Relaxed structures from a DFT study of W on In's site in InAl3As4 (P-43m)

They can include metastable forms and reference structures, such as a clean host or a free molecule. Learned potentials proposed many of the starting structures, and made any amorphous part.

A periodic cell (Al36As48In11W, charge -1), relaxed in r2SCAN:
96
Lattice="5.7807 11.5614 5.7807 5.7807 5.7807 -11.5614 -5.7807 11.5614 -5.7807" pbc="T T T"
As 1.419 18.759 -15.922
Al 2.865 17.342 -14.474
As 1.502 15.835 -13.063
As 4.262 24.631 -13.079
Al 2.886 14.454 -11.563
In -0.004 17.354 -11.574
Al 2.891 20.236 -11.563
As 4.275 10.059 -10.057
As 1.509 13.068 -10.054
As 7.289 13.067 -10.051
As -1.501 15.84 -10.063
As 4.28 15.838 -10.06
As 1.51 18.851 -10.053
As 4.279 21.625 -10.06
As 7.296 18.848 -10.044
As 7.295 24.629 -10.045
Al 5.785 8.646 -8.69
Al 2.889 11.55 -8.674
Al -0.003 14.451 -8.671
Al 5.786 14.455 -8.665
Al 2.891 17.336 -8.669
Al 0.003 20.235 -8.669
Al 5.786 20.237 -8.672
Al 2.891 23.122 -8.667
Al 5.769 26.036 -8.699
As 4.26 7.295 -7.293
As 7.278 10.049 -7.291
As 1.497 10.059 -7.281
As -1.513 13.076 -7.3
As 4.266 13.072 -7.293
As 1.5 15.84 -7.279
As 7.285 15.836 -7.282
As 4.27 18.855 -7.293
As 1.503 21.621 -7.279
As 7.289 21.613 -7.279
As 4.27 24.644 -7.3
As 10.138 18.766 -7.201
Al 2.888 8.669 -5.782
In -0.013 11.573 -5.783
In 5.79 11.575 -5.784
Al -2.912 14.426 -5.775
Al 2.892 14.454 -5.776
Al 8.7 14.474 -5.767
In -0.003 17.356 -5.77
In 5.789 17.353 -5.782
Al 2.894 20.234 -5.774
Al 8.687 20.213 -5.782
In 5.774 23.129 -5.784
As 10.156 15.932 -4.373
As 1.507 7.287 -4.27
As -1.503 10.057 -4.277
As 4.281 10.059 -4.282
As 1.508 13.07 -4.269
As 7.299 13.08 -4.271
As -1.511 15.83 -4.284
As 4.281 15.841 -4.276
As 1.508 18.862 -4.259
As 7.288 18.853 -4.268
As 4.273 21.623 -4.27
Al 2.887 5.77 -2.89
Al -0.003 8.673 -2.894
Al 2.892 11.556 -2.889
Al -0.003 14.456 -2.888
Al 5.785 14.453 -2.884
Al -2.889 17.332 -2.888
Al 2.893 17.342 -2.887
Al 8.692 17.324 -2.915
Al 5.781 20.228 -2.894
Al 0.012 20.256 -2.857
Al 2.863 23.106 -2.868
As 1.504 4.278 -1.505
As -1.512 7.291 -1.512
As 4.268 7.292 -1.513
As 1.502 10.056 -1.501
As -1.522 13.072 -1.521
As 4.266 13.074 -1.508
As 1.501 15.843 -1.5
As 7.29 15.841 -1.505
As 4.258 18.865 -1.509
As 1.408 21.712 -1.402
W -0.003 0.013 -0.003
In -0.002 5.782 -0.002
Al 2.895 8.674 0.008
In -0.002 11.575 -0.002
In 5.778 11.572 0.01
Al 8.667 14.447 0.003
Al 2.888 14.456 0.007
In 5.775 17.349 -0.005
In -0.002 17.367 0
Al 2.862 20.255 -0.007
As 4.279 10.055 1.505
As 7.292 13.073 1.508
As 4.282 15.831 1.51
Al 2.914 11.562 2.915
Al 5.778 14.43 2.908
Al 2.888 17.332 2.889

A periodic cell (Al36As48In11W, charge -2, atomic moments summing to 2.3 μB), relaxed in r2SCAN:
96
Lattice="5.7807 11.5614 5.7807 5.7807 5.7807 -11.5614 -5.7807 11.5614 -5.7807" pbc="T T T"
As 1.538 18.824 -15.604
Al -0.006 14.521 -14.515
Al 2.922 17.299 -14.359
As 1.51 15.794 -13.027
Al 2.907 14.413 -11.55
In 0.011 17.346 -11.564
Al 2.904 20.232 -11.566
As 4.293 10.024 -10.054
As -1.496 15.828 -10.072
As 4.294 15.818 -10.059
As 1.522 18.848 -10.053
As 4.296 21.631 -10.07
As 1.521 13.049 -10.044
Al 2.905 11.531 -8.672
Al 0.008 14.448 -8.673
Al 5.806 14.425 -8.678
Al 2.889 17.312 -8.675
Al 0 20.22 -8.668
Al 5.8 20.234 -8.69
Al 2.906 23.128 -8.678
Al 5.773 8.666 -8.593
As -1.491 13.021 -7.368
As 4.244 7.28 -7.262
As 1.496 10.056 -7.284
As 7.304 10.083 -7.268
As 4.278 13.062 -7.292
As 1.486 15.85 -7.271
As 7.297 15.824 -7.292
As 4.285 18.836 -7.324
As 1.511 21.619 -7.304
As 7.324 21.605 -7.306
As 4.294 24.655 -7.326
Al -3.636 13.684 -6.353
W -5.533 11.85 -5.854
In 0.015 5.808 -5.821
Al 2.878 8.675 -5.773
In -0.019 11.583 -5.78
In 5.815 11.595 -5.765
Al 2.881 14.447 -5.791
Al 8.762 14.533 -5.757
In 5.798 17.346 -5.796
Al 2.903 20.213 -5.814
Al 8.713 20.187 -5.811
In 5.804 23.134 -5.818
Al 2.893 26.006 -5.804
In -0.064 17.279 -5.681
As -1.649 15.7 -4.391
As 10.254 16.012 -4.439
As 1.514 7.284 -4.267
As -1.507 10.058 -4.271
As 4.288 10.065 -4.283
As 1.487 13.092 -4.269
As 7.336 13.111 -4.277
As 4.281 15.842 -4.292
As 7.313 18.841 -4.283
As 1.514 18.859 -4.297
As 4.301 21.596 -4.341
Al 8.751 17.311 -2.958
Al 2.903 5.763 -2.891
Al 0.001 8.666 -2.894
Al 2.881 11.564 -2.91
Al -0.065 14.539 -2.946
Al 5.799 14.463 -2.902
Al -2.795 17.276 -2.929
Al 2.889 17.353 -2.905
Al 0.019 20.245 -2.883
Al 5.794 20.231 -2.92
Al 2.895 23.075 -2.925
As 1.476 4.283 -1.564
As -1.492 7.267 -1.512
As 4.295 7.262 -1.503
As 1.51 10.054 -1.51
As -1.467 13.083 -1.494
As 4.275 13.074 -1.535
As 1.503 15.843 -1.529
As 7.319 15.854 -1.542
As -1.514 18.872 -1.518
As 4.264 18.881 -1.53
As 1.44 21.704 -1.493
In 0.026 5.755 0.005
Al 2.898 8.65 -0.015
In 0.015 11.569 0.006
In 5.783 11.569 -0.012
Al 2.89 14.467 -0.03
In 0.014 17.373 -0.026
Al 2.857 20.28 -0.029
As 4.289 15.844 1.449
As 1.542 7.257 1.513
As 4.28 10.047 1.484
As 1.529 13.074 1.494
As 7.304 13.067 1.483
As 1.517 18.869 1.499
Al 2.895 11.547 2.879
Al 5.764 14.432 2.874
Al 2.911 17.337 2.852
As 4.317 12.99 4.251

A periodic cell (Al36As48In11W, atomic moments summing to 2.3 μB), relaxed in r2SCAN:
96
Lattice="5.7807 11.5614 5.7807 5.7807 5.7807 -11.5614 -5.7807 11.5614 -5.7807" pbc="T T T"
Al 0.021 14.48 -14.466
Al 2.893 11.553 -14.447
As 1.513 15.846 -13.059
As 4.261 24.639 -13.074
In -0.027 11.587 -11.552
Al -2.883 14.459 -11.564
Al 2.888 14.454 -11.556
In 0.002 17.359 -11.571
Al 2.892 20.235 -11.563
In 5.777 23.148 -11.559
Al 2.873 8.679 -11.547
As 4.281 10.058 -10.065
As -1.496 15.844 -10.061
As 4.274 15.845 -10.058
As 1.506 18.858 -10.054
As 7.281 18.861 -10.052
As 4.275 21.629 -10.061
As 1.507 13.071 -10.048
As 7.288 13.073 -10.049
Al 5.782 8.642 -8.704
Al -0.008 8.677 -8.665
Al 2.89 11.551 -8.672
Al 0.008 14.465 -8.666
Al 5.772 14.453 -8.672
Al 2.884 17.345 -8.669
Al 8.648 17.334 -8.679
Al 5.775 20.244 -8.667
Al 2.893 23.131 -8.673
Al -2.913 11.572 -8.639
As 4.269 7.296 -7.299
As 7.283 10.039 -7.307
As 1.502 10.058 -7.282
As -1.503 13.082 -7.289
As 4.263 13.072 -7.292
As 7.268 15.846 -7.288
As 1.5 15.855 -7.268
As 10.034 18.834 -7.282
As 4.252 18.87 -7.288
As 1.499 21.637 -7.283
As 7.273 21.628 -7.271
As 4.273 24.655 -7.307
In 0.011 5.792 -5.795
Al -2.887 8.69 -5.753
Al 2.898 8.678 -5.781
In 0.005 11.577 -5.777
In 5.795 11.574 -5.798
Al -2.911 14.426 -5.778
Al 2.89 14.459 -5.774
Al 8.69 14.491 -5.79
In -0.008 17.363 -5.756
In 5.765 17.362 -5.788
W 11.496 17.419 -5.843
Al 2.873 20.247 -5.767
As 10.166 15.921 -4.356
As 1.522 7.285 -4.273
As -1.48 10.06 -4.264
As 4.289 10.07 -4.283
As -4.33 12.938 -4.341
As 1.513 13.076 -4.264
As 7.306 13.089 -4.287
As -1.519 15.822 -4.278
As 4.274 15.85 -4.275
As 7.274 18.855 -4.271
As 4.25 21.631 -4.253
As 1.498 18.876 -4.237
Al 0.011 2.893 -2.89
Al 2.898 5.772 -2.885
Al 0.019 8.668 -2.886
Al 5.783 8.68 -2.888
Al -2.881 11.549 -2.891
Al 2.897 11.56 -2.887
Al 0.001 14.457 -2.882
Al 5.786 14.46 -2.899
Al -2.892 17.334 -2.893
Al 2.889 17.347 -2.876
Al 8.689 17.349 -2.919
Al -0.006 20.275 -2.849
As 1.503 4.277 -1.498
As -1.51 7.297 -1.512
As 4.274 7.294 -1.506
As 1.512 10.061 -1.495
As -1.511 13.076 -1.512
As 4.274 13.084 -1.513
As 1.5 15.847 -1.495
As 7.302 15.843 -1.523
As 4.263 18.868 -1.501
As 1.44 21.7 -1.369
In -0.001 5.796 -0.004
Al 2.897 8.674 0.009
In -0.003 11.576 -0.002
In 5.773 11.58 0.003
Al 2.89 14.457 0.005
As 4.275 10.07 1.51
As 7.291 13.078 1.505
As 4.29 15.837 1.503
As 1.517 18.85 1.517

A periodic cell (Al36As48In11W, charge +2, atomic moments summing to 0.9 μB), relaxed in r2SCAN with forces of up to 0.16 eV/Å left:
96
Lattice="5.7807 11.5614 5.7807 5.7807 5.7807 -11.5614 -5.7807 11.5614 -5.7807" pbc="T T T"
Al 2.905 11.539 -14.431
Al 0.054 14.452 -14.449
Al 2.904 17.294 -14.43
As 4.264 13.078 -13.072
As 1.498 15.844 -13.042
In 0.001 11.586 -11.56
In 5.778 11.592 -11.562
Al 2.897 14.456 -11.551
In 5.776 17.342 -11.564
Al 2.888 20.221 -11.556
In 5.779 23.115 -11.56
W 5.78 28.894 -11.56
Al 2.884 8.686 -11.503
In 0.001 17.36 -11.541
As 4.279 10.083 -10.059
As -1.505 15.845 -10.056
As 4.282 21.611 -10.062
As 1.509 13.076 -10.045
As 4.275 15.843 -10.05
As 7.295 18.848 -10.039
As 1.511 18.854 -10.042
As 7.295 24.603 -10.044
Al 2.875 5.835 -8.656
Al -0.008 8.694 -8.656
Al 5.728 8.675 -8.673
Al -2.882 11.618 -8.691
Al 2.888 11.57 -8.658
Al 0.008 14.475 -8.671
Al 5.776 14.451 -8.678
Al 2.884 17.34 -8.664
Al 5.777 20.226 -8.663
Al 2.898 23.116 -8.686
As 4.271 7.298 -7.272
As 7.284 10.022 -7.31
As 1.504 10.065 -7.28
As -1.498 13.076 -7.29
As 4.272 13.082 -7.287
As 7.265 15.844 -7.278
As 1.497 15.852 -7.264
As 4.255 18.861 -7.285
As 1.506 21.631 -7.292
As 7.294 21.594 -7.268
As 4.273 24.655 -7.32
As 10.134 18.72 -7.175
Al 2.899 2.913 -5.789
In 0.008 5.792 -5.778
Al 2.888 8.693 -5.767
In 0.016 11.581 -5.778
In 5.783 11.566 -5.8
Al 8.664 14.442 -5.831
Al -2.891 14.464 -5.831
Al 2.889 14.46 -5.775
In -0.019 17.359 -5.77
In 5.754 17.354 -5.784
Al 2.871 20.242 -5.782
Al -2.883 8.661 -5.724
As -4.361 12.945 -4.381
As 10.133 15.949 -4.368
As 1.506 7.298 -4.269
As -1.487 10.067 -4.281
As 4.29 10.068 -4.277
As 1.517 13.074 -4.268
As 7.31 13.083 -4.286
As -1.522 15.81 -4.282
As 4.267 15.852 -4.274
As 7.262 18.854 -4.272
As 4.252 21.628 -4.268
As 1.498 18.877 -4.238
Al 0.054 2.892 -2.886
Al 2.894 5.789 -2.895
Al 0.003 8.677 -2.88
Al 5.783 8.678 -2.889
Al 2.894 11.559 -2.893
Al 0.003 14.444 -2.894
Al 5.772 14.457 -2.911
Al 2.876 17.337 -2.877
Al -0.055 20.236 -2.888
As 1.497 4.301 -1.501
As 4.269 7.298 -1.511
As 1.505 10.062 -1.504
As -1.52 13.073 -1.522
As 4.27 13.081 -1.522
As 1.497 15.831 -1.496
As 7.29 15.838 -1.532
As -1.516 18.827 -1.515
As 4.25 18.863 -1.499
As 1.433 21.732 -1.4
Al 2.881 8.668 -0.008
In 5.773 11.572 -0.027
Al 2.89 14.442 0
As 1.511 7.292 1.512
As 4.279 10.063 1.482
As 7.283 13.074 1.48
As 4.288 15.802 1.527
Al 2.876 5.757 2.872
Al 2.873 11.509 2.872

A periodic cell (Al18As24In5W, charge +3), relaxed in HSE06 with forces of up to 0.13 eV/Å left:
48
Lattice="-5.7807 -5.7807 5.7807 -5.7807 5.7807 5.7807 -5.7807 0 -11.5614" pbc="T T T"
Al -8.694 0.1 -8.642
As -7.296 1.529 -7.243
Al -8.63 -2.861 -5.858
W -11.566 -5.742 -5.771
In -5.79 -0.008 -5.736
Al -8.65 2.89 -5.69
As -10.164 -4.361 -4.377
As -7.305 -1.544 -4.269
As -10.048 1.481 -4.277
Al -11.634 -2.859 -2.856
Al -2.924 -0.066 -2.917
Al -8.658 -0.022 -2.885
Al -11.459 2.886 -2.876
Al -5.786 2.865 -2.877
As -7.296 -4.278 -1.541
As -10.028 -1.554 -1.533
As -4.314 -1.49 -1.501
As -13.032 1.533 -1.536
As -7.296 1.49 -1.502
As -10.056 4.303 -1.481
Al -8.67 -2.935 -0.001
In -11.513 -0.009 -0.041
In -5.823 -0.011 0.027
Al -8.669 2.874 -0.002
As -1.384 -1.377 1.385
As -10.045 -4.278 1.534
As -7.309 -1.55 1.525
As -13.02 -1.487 1.491
As -10.044 1.49 1.495
As -4.314 1.531 1.528
As -7.281 4.306 1.471
Al -5.709 -2.862 2.848
Al -14.414 -0.067 2.905
Al -8.682 -0.022 2.879
Al -11.556 2.863 2.868
Al -5.879 2.889 2.866
As -4.252 -1.488 4.248
As -10.034 -1.546 4.264
As -7.288 1.481 4.268
As -7.178 -4.368 4.38
In -11.544 -0.006 5.726
Al -8.687 2.885 5.684
In -5.774 0.009 5.772
Al -8.709 -2.86 5.856
As -10.042 1.526 7.244
As -7.301 -1.478 7.301
Al -8.644 0.096 8.635
As -10.189 -1.369 10.18

A periodic cell (Al18As24In5W, charge +2, net moment 1 μB), relaxed in HSE06:
48
Lattice="-5.7807 -5.7807 5.7807 -5.7807 5.7807 5.7807 -5.7807 0 -11.5614" pbc="T T T"
Al -8.664 0.069 -8.67
As -7.285 1.519 -7.259
As -10.167 4.351 -7.169
Al -8.637 -2.876 -5.853
W -11.557 -5.755 -5.783
In -5.771 -0.004 -5.754
Al -8.656 2.895 -5.725
As -10.146 -4.329 -4.395
As -7.299 -1.53 -4.292
As -10.039 1.485 -4.281
Al -11.607 -2.881 -2.88
Al -2.896 -0.053 -2.902
Al -8.653 -0.018 -2.893
Al -11.485 2.897 -2.901
Al -5.771 2.874 -2.88
As -7.301 -4.276 -1.553
As -10.034 -1.544 -1.536
As -4.302 -1.502 -1.512
As -13.033 1.524 -1.545
As -7.283 1.493 -1.508
As -10.049 4.291 -1.496
Al -8.664 -2.92 -0.009
In -11.524 -0.008 -0.042
In -5.798 -0.008 0.016
Al -8.663 2.881 -0.01
As -10.03 -4.277 1.529
As -13.023 -1.499 1.49
As -7.289 -1.542 1.513
As -10.044 1.493 1.487
As -4.298 1.527 1.524
As -7.278 4.295 1.473
Al -5.723 -2.885 2.857
Al -14.433 -0.054 2.878
Al -8.674 -0.019 2.87
Al -11.559 2.875 2.857
Al -5.846 2.9 2.878
As -4.246 -1.492 4.237
As -10.028 -1.532 4.268
As -7.288 1.485 4.259
As -7.183 -4.333 4.379
In -11.554 -0.004 5.727
Al -8.673 2.891 5.707
Al -8.689 -2.876 5.833
In -5.769 0.008 5.766
As -10.045 1.513 7.241
As -7.172 4.347 7.157
As -7.298 -1.483 7.299
Al -8.663 0.066 8.649

A periodic cell (Al18As24In5W, charge +1, net moment 2 μB), relaxed in HSE06:
48
Lattice="-5.7807 -5.7807 5.7807 -5.7807 5.7807 5.7807 -5.7807 0 -11.5614" pbc="T T T"
Al -8.666 0.045 -8.67
As -7.296 1.527 -7.266
Al -8.668 -2.888 -5.821
In -5.784 -0.002 -5.769
Al -8.678 2.908 -5.746
As -10.128 -4.34 -4.352
As -7.301 -1.526 -4.285
As -10.049 1.496 -4.274
Al -11.594 -2.889 -2.895
Al -8.666 -0.013 -2.891
Al -2.889 -0.025 -2.887
Al -11.521 2.909 -2.905
Al -5.775 2.878 -2.884
As -7.297 -4.283 -1.527
As -10.049 -1.534 -1.525
As -4.293 -1.504 -1.511
As -13.049 1.528 -1.531
As -7.286 1.495 -1.504
As -10.052 4.285 -1.498
As -15.911 -1.417 -1.429
Al -8.669 -2.91 -0.003
In -11.547 -0.004 -0.027
In -5.787 -0.003 0.016
Al -8.669 2.884 -0.002
As -1.437 -1.423 1.429
As -10.042 -4.283 1.518
As -13.043 -1.502 1.503
As -7.287 -1.531 1.516
As -10.052 1.495 1.498
As -4.292 1.528 1.526
As -7.285 4.288 1.49
Al -5.748 -2.89 2.888
Al -14.45 -0.026 2.879
Al -8.673 -0.013 2.884
Al -11.566 2.877 2.876
Al -5.819 2.911 2.899
As -7.213 -4.342 4.349
As -10.036 -1.528 4.276
As -4.26 -1.489 4.257
As -7.29 1.496 4.268
Al -8.663 2.904 5.741
W -5.784 -5.767 5.785
Al -8.67 -2.888 5.817
In -11.55 -0.002 5.757
In -5.777 0.007 5.776
As -7.297 -1.484 7.297
As -10.045 1.525 7.263
Al -8.674 0.044 8.665

A periodic cell (Al18As24In5W, charge -1), relaxed in HSE06:
48
Lattice="-5.7807 -5.7807 5.7807 -5.7807 5.7807 5.7807 -5.7807 0 -11.5614" pbc="T T T"
As -7.303 1.515 -7.293
Al -8.707 -2.919 -5.789
In -5.792 -0.009 -5.806
Al -8.708 2.905 -5.804
As -10.149 -4.373 -4.38
As -7.303 -1.517 -4.297
As -10.066 1.497 -4.283
Al -11.563 -2.925 -2.936
Al -5.801 -2.9 -2.9
Al -8.686 -0.013 -2.904
Al -2.878 0.005 -2.872
Al -11.588 2.907 -2.927
Al -5.783 2.881 -2.9
As -7.308 -4.295 -1.517
As -10.074 -1.526 -1.522
As -4.283 -1.526 -1.523
As -13.073 1.51 -1.526
As -7.293 1.492 -1.514
As -10.057 4.263 -1.522
Al -8.681 -2.901 -0.008
In -11.583 -0.012 -0.017
In -5.773 -0.012 -0.004
Al -8.68 2.886 -0.007
As -1.443 -1.422 1.418
As -10.058 -4.295 1.498
As -13.077 -1.523 1.504
As -7.287 -1.522 1.502
As -10.069 1.493 1.498
As -4.29 1.51 1.511
As -7.303 4.267 1.504
Al -5.802 -2.924 2.915
Al -14.486 0.004 2.853
Al -8.678 -0.013 2.886
Al -2.882 -0.01 2.869
Al -5.777 2.909 2.911
As -10.058 -1.52 4.279
As -4.279 -1.51 4.258
As -7.299 1.498 4.267
As -7.215 -4.373 4.361
Al -8.655 -2.921 5.771
In -11.568 -0.008 5.783
In -5.789 -0.011 5.769
Al -8.658 2.902 5.791
W -5.793 5.768 5.775
As -7.301 -1.507 7.282
As -10.062 1.513 7.278
Al -8.698 -0.009 8.675
As -10.141 -1.42 10.128

A periodic cell (Al18As24In5W, charge -2, net moment 3 μB), relaxed in HSE06:
48
Lattice="-5.7807 -5.7807 5.7807 -5.7807 5.7807 5.7807 -5.7807 0 -11.5614" pbc="T T T"
As -7.342 1.499 -7.248
Al -9.447 -3.657 -6.367
W -11.313 -5.502 -5.816
In -11.538 -0.035 -5.797
Al -8.759 2.917 -5.795
In -5.907 -0.059 -5.679
As -7.459 -1.635 -4.356
As -10.079 1.503 -4.262
As -10.007 -4.272 -4.031
Al -11.61 2.958 -2.952
Al -5.878 -2.801 -2.915
Al -8.628 -0.043 -2.933
Al -2.921 -0.005 -2.91
Al -5.802 2.892 -2.906
Al -11.611 -2.905 -2.829
As -13.068 1.484 -1.592
As -7.266 -4.277 -1.462
As -10.098 -1.463 -1.491
As -4.29 -1.513 -1.512
As -7.312 1.513 -1.509
As -10.126 4.256 -1.441
Al -8.716 -2.882 -0.019
In -11.614 0.039 0.011
In -5.788 0.009 -0.017
Al -8.71 2.871 0.012
As -1.356 -1.326 1.343
As -10.092 -4.281 1.481
As -13.112 -1.496 1.513
As -7.324 -1.491 1.468
As -10.109 1.527 1.543
As -4.273 1.507 1.489
As -7.299 4.268 1.488
Al -2.839 -0.02 2.826
Al -5.82 -2.907 2.862
Al -8.69 0.009 2.884
Al -5.788 2.891 2.892
Al -14.462 -0.049 3.01
As -7.233 -4.383 4.232
As -4.299 -1.496 4.177
As -10.053 -1.525 4.269
As -7.29 1.499 4.285
Al -8.634 -2.967 5.719
In -11.527 0.006 5.804
Al -8.615 2.963 5.797
As -7.282 -1.564 7.236
As -10.013 1.529 7.273
Al -8.673 -0.053 8.643
As -10.155 -1.43 10.064

A periodic cell (Al18As24In5W, charge -3, net moment 4 μB), relaxed in HSE06:
48
Lattice="-5.7807 -5.7807 5.7807 -5.7807 5.7807 5.7807 -5.7807 0 -11.5614" pbc="T T T"
As -7.248 1.472 -7.351
As -9.969 -1.464 -7.288
In -5.758 -0.005 -5.831
Al -8.64 2.799 -5.797
Al -8.657 -2.853 -5.738
As -10.086 -4.279 -4.332
As -10.075 1.467 -4.297
As -7.245 -1.456 -4.248
Al -11.596 -2.863 -3.005
Al -11.582 2.983 -3.026
Al -8.681 0.021 -2.877
Al -2.924 0.031 -2.902
As -10.029 4.272 -1.555
As -7.309 -4.249 -1.503
As -10.075 -1.509 -1.534
As -4.275 -1.504 -1.53
As -7.266 1.511 -1.503
As -13.049 1.624 -1.526
In -11.58 0.036 -0.073
Al -8.639 -2.79 0.03
In -5.842 -0.088 0.032
Al -8.649 2.919 -0.011
As -10.067 -4.248 1.448
As -4.287 1.46 1.448
As -13.072 -1.489 1.463
As -10.061 1.513 1.472
As -7.263 4.301 1.516
As -7.203 -1.618 1.618
Al -8.654 -0.048 2.813
Al -2.8 -0.044 2.756
Al -14.473 0.053 2.838
Al -11.559 -2.869 2.871
Al -5.788 2.795 2.868
Al -11.553 2.891 2.892
Al -5.371 -3.463 3.43
As -7.48 -4.28 4.341
As -10.084 -1.469 4.272
As -7.304 1.45 4.25
As -4.322 4.043 4.319
Al -8.531 3.003 5.743
Al -8.673 -2.809 5.848
In -5.84 -0.107 5.795
In -11.544 0.065 5.792
As -7.032 4.512 7.017
As -9.974 1.6 7.176
As -7.423 -1.383 7.423
Al -9.201 0.336 9.15
W -11.27 0.268 11.109

A periodic cell (Al18As24In5W, charge -1, net moment 2 μB), relaxed in HSE06:
48
Lattice="-5.7807 -5.7807 5.7807 -5.7807 5.7807 5.7807 -5.7807 0 -11.5614" pbc="T T T"
As -7.283 1.513 -7.295
Al -8.69 -2.923 -5.79
In -5.773 0.008 -5.792
Al -8.677 2.913 -5.806
W -11.557 5.735 -5.783
As -10.116 -4.374 -4.381
As -7.299 -1.501 -4.301
As -10.053 1.519 -4.285
Al -11.549 -2.935 -2.947
Al -5.797 -2.878 -2.901
Al -14.447 0.012 -2.889
Al -8.672 0.008 -2.901
Al -2.877 0.006 -2.856
Al -11.579 2.927 -2.929
As -7.302 -4.273 -1.521
As -10.06 -1.519 -1.532
As -4.286 -1.514 -1.504
As -15.851 -1.405 -1.463
As -13.048 1.517 -1.524
As -7.281 1.512 -1.507
As -10.05 4.279 -1.522
Al -8.667 -2.874 -0.003
In -11.555 -0.002 -0.021
In -5.778 0 0.013
Al -8.67 2.903 -0.003
As -10.038 -4.273 1.511
As -13.052 -1.513 1.498
As -7.273 -1.517 1.525
As -1.484 -1.402 1.453
As -10.058 1.512 1.503
As -4.291 1.521 1.522
As -7.293 4.281 1.515
Al -11.544 -2.879 2.893
Al -5.789 -2.938 2.941
Al -14.464 0.002 2.85
Al -8.665 0.007 2.893
Al -2.892 0.01 2.881
Al -5.769 2.927 2.925
As -10.04 -1.502 4.29
As -4.271 -1.504 4.271
As -7.293 1.52 4.284
As -7.222 -4.376 4.377
Al -8.65 -2.922 5.783
In -11.566 0.005 5.781
In -5.779 -0.006 5.775
Al -8.666 2.915 5.808
As -7.287 -1.502 7.282
As -10.06 1.508 7.289

A periodic cell (Al18As24In5W, charge -1, net moment 4 μB), relaxed in HSE06:
48
Lattice="-5.7807 -5.7807 5.7807 -5.7807 5.7807 5.7807 -5.7807 0 -11.5614" pbc="T T T"
As -7.312 1.52 -7.281
Al -8.697 -2.949 -5.779
In -5.799 0.003 -5.804
Al -8.696 2.951 -5.803
As -10.062 -4.378 -4.285
As -7.303 -1.513 -4.3
As -10.06 1.532 -4.29
Al -11.551 -2.947 -2.924
Al -5.796 -2.882 -2.89
Al -8.676 0.011 -2.911
Al -2.905 0.003 -2.909
Al -11.576 2.945 -2.922
As -7.269 -4.274 -1.479
As -10.06 -1.512 -1.532
As -4.283 -1.5 -1.513
As -13.046 1.51 -1.528
As -7.28 1.507 -1.512
As -10.049 4.277 -1.504
Al -8.669 -2.873 -0.001
W -17.339 0.001 -0.001
In -11.554 -0.001 -0.019
In -5.78 -0.001 0.01
Al -8.67 2.889 -0.002
As -10.072 -4.275 1.475
As -13.055 -1.495 1.505
As -7.275 -1.511 1.526
As -1.493 -1.396 1.492
As -10.06 1.507 1.509
As -4.294 1.511 1.523
As -7.291 4.279 1.496
Al -5.788 -2.951 2.918
Al -11.548 -2.883 2.883
Al -14.435 0.004 2.903
Al -8.663 0.01 2.903
Al -2.913 -0.005 2.907
Al -5.768 2.946 2.916
As -7.275 -4.384 4.283
As -10.035 -1.517 4.29
As -4.292 -1.531 4.288
As -7.281 1.532 4.283
Al -8.64 -2.949 5.774
In -11.538 -0.001 5.792
In -5.778 0 5.775
Al -8.645 2.949 5.798
As -7.266 -1.526 7.266
As -10.029 1.516 7.273
Al -8.647 -0.004 8.648
As -10.069 -1.395 10.062

A periodic cell (Al18As24In5W, charge -2, net moment 1 μB), relaxed in HSE06:
48
Lattice="-5.7807 -5.7807 5.7807 -5.7807 5.7807 5.7807 -5.7807 0 -11.5614" pbc="T T T"
As -7.329 1.491 -7.248
Al -9.585 -3.81 -6.463
W -11.375 -5.598 -5.882
In -11.505 -0.049 -5.818
Al -8.73 2.887 -5.773
In -5.891 -0.064 -5.664
As -7.457 -1.629 -4.335
As -10.079 1.496 -4.255
As -10.091 -4.325 -4.122
Al -5.877 -2.795 -2.909
Al -8.622 -0.04 -2.919
Al -2.893 0.014 -2.858
Al -11.614 2.943 -2.94
Al -11.601 -2.915 -2.842
As -13.089 1.505 -1.573
As -7.293 -4.276 -1.478
As -10.1 -1.473 -1.492
As -4.287 -1.507 -1.501
As -15.842 -1.419 -1.494
As -7.313 1.532 -1.503
As -10.115 4.26 -1.443
Al -8.723 -2.884 -0.015
In -11.622 0.042 0
In -5.779 0.036 -0.017
Al -8.705 2.887 0.029
As -1.362 -1.335 1.345
As -7.338 -1.46 1.444
As -10.073 -4.283 1.512
As -13.102 -1.499 1.516
As -10.113 1.531 1.543
As -4.271 1.523 1.514
As -7.293 4.281 1.517
Al -5.827 -2.849 2.829
Al -2.844 -0.027 2.835
Al -11.576 -2.881 2.884
Al -8.692 0.024 2.888
Al -5.777 2.904 2.93
Al -14.485 -0.038 2.973
As -4.27 -1.532 4.182
As -7.2 -4.298 4.268
As -10.052 -1.511 4.274
As -7.284 1.497 4.297
Al -8.649 -2.935 5.747
In -11.542 0.016 5.8
Al -8.624 2.95 5.799
As -7.252 -1.557 7.222
As -10.022 1.535 7.282
Al -8.622 -0.043 8.612

A periodic cell (Al18As24In5W, charge -2, net moment 3 μB), relaxed in HSE06:
48
Lattice="-5.7807 -5.7807 5.7807 -5.7807 5.7807 5.7807 -5.7807 0 -11.5614" pbc="T T T"
As -7.342 1.499 -7.252
Al -9.475 -3.694 -6.402
W -11.341 -5.522 -5.817
In -11.536 -0.034 -5.792
Al -8.751 2.918 -5.79
In -5.906 -0.053 -5.679
As -7.447 -1.624 -4.344
As -10.078 1.504 -4.258
As -10.001 -4.284 -4.048
Al -5.878 -2.799 -2.906
Al -8.619 -0.035 -2.927
Al -2.92 -0.002 -2.911
Al -5.795 2.895 -2.906
Al -11.608 2.957 -2.943
Al -11.599 -2.916 -2.835
As -13.067 1.472 -1.593
As -7.268 -4.279 -1.453
As -10.098 -1.459 -1.495
As -4.286 -1.508 -1.509
As -7.302 1.522 -1.504
As -10.124 4.261 -1.437
Al -8.722 -2.88 -0.022
In -11.611 0.035 0.015
In -5.782 0.016 -0.016
Al -8.71 2.871 0.015
As -1.364 -1.338 1.358
As -10.092 -4.282 1.478
As -13.108 -1.494 1.521
As -7.331 -1.479 1.458
As -10.112 1.53 1.545
As -4.269 1.509 1.495
As -7.303 4.267 1.49
Al -5.833 -2.892 2.844
Al -2.843 -0.026 2.833
Al -8.69 0.018 2.887
Al -5.784 2.9 2.897
Al -14.463 -0.045 3.008
As -7.239 -4.377 4.217
As -4.31 -1.501 4.177
As -10.056 -1.516 4.273
As -7.285 1.501 4.287
Al -8.637 -2.967 5.714
In -11.533 0.008 5.81
Al -8.615 2.963 5.797
As -7.277 -1.575 7.233
As -10.012 1.53 7.271
Al -8.662 -0.062 8.631
As -10.143 -1.43 10.066
